First-principles data

| formula | case | functional | remark | result |
|---|---|---|---|---|
| dissociation of adsorbed NCCN into adsorbed CCN and N on Ru(0001) | - | harmonic transition-state theory on r2SCAN+rVV10//rev-vdW-DF2 | the same calculation in rev-vdW-DF2 missed its lab check on barriers | log10 of the rate constant of the forward reaction in s⁻¹ at 200 °C 7.7; log10 of the rate constant of the forward reaction in s⁻¹ at 300 °C 8.6; log10 of the rate constant of the forward reaction in s⁻¹ at 400 °C 9.3; lg(k_rev/s⁻¹) at 300 °C, site-normalised, unit coverages -4.6 |
| dissociation of adsorbed MoCl5 into adsorbed MoCl4 and Cl on B-precovered Mo(110) (23.2 B atoms per nm²) | supercell area of 1.12 nm² | harmonic transition-state theory on rev-vdW-DF2 | this method missed its lab check on clean surfaces' barriers; the saddle is mainly another motion than the bond's breaking; further bonds break past the saddle | log10 of the rate constant of the forward reaction in s⁻¹ at 200 °C 9.9; log10 of the rate constant of the forward reaction in s⁻¹ at 300 °C 10.2; log10 of the rate constant of the forward reaction in s⁻¹ at 400 °C 10.5; common logarithm of the reaction probability per molecule striking the surface from the gas at 300 °C 0.0 |